{"formula": "Mo2AlC", "sg": "R3m, #160", "xc": "r2SCAN", "elastic constant (C11) [GPa]": 354, "elastic constant (C12) [GPa]": 96.2, "elastic constant (C13) [GPa]": 147, "elastic constant (C33) [GPa]": 364, "elastic constant (C44) [GPa]": 137, "elastic constant (C14) [GPa]": -13.7}
{"formula": "Ca4BiSbS", "sg": "I4mm, #107", "xc": "r2SCAN+rVV10", "bulk modulus [GPa]": 43}